Computed values

compound  space group  case  theory  average nearest-neighbor distance [angstrom]  slab thickness d between the centres of the outermost atoms [angstrom]  shortest interatomic distance [angstrom]
rhombohedral TiNbC2 (10-10)  R-3m, #166  5.4 Å slab  DFT-PBEsol  2.011  4.171  1.995